formula; theory; remark; ΔH(298 K) of reaction [kJ mol⁻¹]
gas-phase reaction Ta(NtBu)H(NEtMe)2 → Ta(NtBu)(NEtMe) + HNEtMe; ωB97M(2)//PBE0-D3(BJ); not checked against measurements; 339.0